Simulation summary

Q: What does GGA-PBEsol give for orthorhombic V3CoNi2Si3 (Amm2, No. 38)?
A: The total magnetic moment per atom is 0.00 Bohr magnetons per atom.

Task: estimate the r2SCAN+U result for monoclinic Ni3IrO5 (C2/m, No. 12).
Answer: total magnetic moment per atom 0.00 Bohr magnetons per atom

Task: estimate the r²SCAN result for orthorhombic MgSi3 (Cmcm, No. 63).
Answer: total magnetic moment per atom 0.00 Bohr magnetons per atom

Task: estimate the r²SCAN result for hexagonal W2RuC (P-6m2, No. 187).
Answer: density ρ 15.77 g cm⁻³, signed distance to the hull of all other phases (positive above) 107 meV per atom, E_coh per atom 7.46 eV atom⁻¹ and total DOS at the Fermi energy 0.46 per eV per atom

Task: estimate the r2SCAN+U result for monoclinic NiGeWO6 (P21/c, No. 14).
Answer: density ρ 7.29 g cm⁻³ and signed distance to the hull of all other phases (positive above) 93 meV per atom

Q: What does r2SCAN+rVV10 give for orthorhombic Ag2CuSeO4 (Fmmm, No. 69)?
A: The largest atom-resolved magnetic moment is 0.54 Bohr magnetons, the μ_0M_s is 0.00 T, the magnitude of the spin polarization at the Fermi level is 0.00 % and the magnetic energy difference ΔE = E_other − E_FM (lowest-energy other order) is -10 meV per magnetic atom.

Q: What does r2SCAN+rVV10 give for monoclinic Y3S5 (P21/m, No. 11)?
A: The V/N is 22.5 Å³/atom.

Task: estimate the r²SCAN result for orthorhombic Sc2WN4 (Pnma, No. 62).
Answer: V/N 13.1 Å³/atom

Task: estimate the r²SCAN result for monoclinic ordered Sn0.25Si0.75 (P21/c, No. 14).
Answer: total magnetic moment per atom 0.00 Bohr magnetons per atom

Task: estimate the r2SCAN+U result for Ca4NiO5 (Imm2).
Answer: density ρ 3.81 g cm⁻³ and signed distance to the hull of all other phases (positive above) 65 meV per atom

Task: estimate the r2SCAN+rVV10 result for monoclinic Bi2ZnO4 (Cc, No. 9).
Answer: density ρ 8.66 g cm⁻³, signed distance to the hull of all other phases (positive above) 74 meV per atom and E_coh per atom 3.93 eV atom⁻¹

Task: estimate the r²SCAN result for the (210) surface of Fe2CoGe (F-43m).
Answer: WF 4.34 eV

Q: What does r2SCAN+rVV10 give for orthorhombic V3PdSb3 (Ama2, No. 40)?
A: The V/N is 19.5 Å³/atom.

Task: estimate the r²SCAN result for FeIr2Cu (R-3m).
Answer: modulus of rigidity (G) 116 GPa and elastic modulus 302 GPa

Q: What does r2SCAN+U give for rhombohedral SrFe4V2O12 (R-3, No. 148)?
A: The modulus of rigidity (G) is 58 GPa and the elastic modulus is 152 GPa.

Task: estimate the r²SCAN result for tetragonal Th4PaPt4Cd (P4/m, No. 83).
Answer: density ρ 13.82 g cm⁻³, E_coh per atom 6.38 eV atom⁻¹ and total DOS at the Fermi energy 0.818 per eV per atom